DFT results

[r2SCAN+rVV10] 1T-TaSe2 [#164], -2.25% equibiaxial strain in (0001): density of states within about 0.2 eV of the Fermi level = 0.459 states/eV per atom, mean Fermi velocity = 5.837 10⁵ m/s, energy relative to the unstrained cell = 12.76 meV/atom, mean in-plane stress, positive in tension = -4.052 GPa
[DFT (PBEsol)] HfSiCSn [#25]: density of states within about 0.2 eV of the Fermi level = 0.710 states/eV per atom, mean Fermi velocity = 3.298 10⁵ m/s